Ga2ScAlP4 (space group I212121)
functional: DFT (PBEsol)
ΔE_mix vs. P-4m2 GaAlP2 and P-4m2 GaScP2: 26.80 meV atom⁻¹